Simulation summary

Crystal  Symmetry  Case  Theory  Remark  Result
monoclinic HfO$_2$  -  $\mathrm{Au_{i}}$, net charge +2, spin state S = 1/2, defect symmetry ~Ci  DD-PBE0 on HSE06 geometries  this charge is never the stable one  integrated spin density summed over all Au sites 0.45 electrons; integrated spin density summed over all Hf sites -0.02 electrons; integrated spin density summed over all O sites 0.57 electrons
diamond cubic Si  Fd-3m  Au on Si's site next to interstitial H, charge +1, spin 1/2, about C1 symmetry  PBEsol on HSE06 geometries  -  integrated spin density summed over all Au sites 0.12 electrons; integrated spin density summed over all H sites 0.02 electrons; integrated spin density summed over all Si sites 0.86 electrons